Computed values

Formula & Symmetry & Case & Theory & Remark & Result \\
\hline
Pd5B & P21/c & interstitial Ni & r2SCAN & - & Eb of one added Ni atom -2.51 eV; volume occupied by a single inserted Ni atom 18.0 Å3; net cell magnetic moment change ΔM for one added Ni atom 1.82 μB \\
tetragonal Cu3Sr6N5 & P4_2mc & Ni interstitial & r2SCAN & - & Eb of one added Ni atom -1.23 eV; volume occupied by a single inserted Ni atom 20.0 Å3; net cell magnetic moment change ΔM for one added Ni atom 0.00 μB \\
Mg3MoO6 & R3 & interstitial Ni & r2SCAN & - & Eb of one added Ni atom -1.86 eV; volume occupied by a single inserted Ni atom 9.7 Å3; net cell magnetic moment change ΔM for one added Ni atom 0.00 μB \\
cubic Bi6Sr4O19 & I23 & Ni interstitial & r2SCAN & with one Bi atom pushed out of its site, with the framework broken & Eb of one added Ni atom 1.49 eV \\
low-temperature Ru2Ge3 & - & Ni interstitial & r2SCAN & - & Eb of one added Ni atom -0.90 eV; volume occupied by a single inserted Ni atom 8.2 Å3; net cell magnetic moment change ΔM for one added Ni atom 0.00 μB \\
cubic Rh6Sc2P & Fm-3m & Ni interstitial & r2SCAN & - & Eb of one added Ni atom -2.32 eV; volume occupied by a single inserted Ni atom 12.8 Å3; net cell magnetic moment change ΔM for one added Ni atom 0.00 μB \\
monoclinic Sr3Cs2Cl8 & C2/m & Ni interstitial & r2SCAN+rVV10 & for that concentration alone & Eb of one added Ni atom -2.86 eV \\
Hf4N5 & I4/m & interstitial Ni & r2SCAN & - & Eb of one added Ni atom -0.84 eV; volume occupied by a single inserted Ni atom 2.6 Å3; net cell magnetic moment change ΔM for one added Ni atom 0.00 μB \\
triclinic Pt13B2 & P-1 & Ni interstitial & r2SCAN & for that concentration alone, with the framework broken & Eb of one added Ni atom -2.01 eV \\
PtN2 & Pa-3 & interstitial Ni & r2SCAN & - & Eb of one added Ni atom -8.40 eV; volume occupied by a single inserted Ni atom 18.4 Å3; net cell magnetic moment change ΔM for one added Ni atom 0.00 μB \\
CaAl2O4 & P21/c & interstitial Ni & r2SCAN & - & Eb of one added Ni atom -3.17 eV; volume occupied by a single inserted Ni atom 11.1 Å3; net cell magnetic moment change ΔM for one added Ni atom 0.00 μB \\
BaNb7O9 & P4/mmm & interstitial Ni & r2SCAN & - & Eb of one added Ni atom -3.88 eV; volume occupied by a single inserted Ni atom 7.7 Å3; net cell magnetic moment change ΔM for one added Ni atom 1.06 μB \\